Compound  Space group  Method  Remark  Formation energy referenced to the P42/mnm phases of SiO2 and RuO2 [meV/atom]
RuSiO4  I41md  r2SCAN+rVV10  doubtful: it includes the strain energy of another functional's geometry  88.20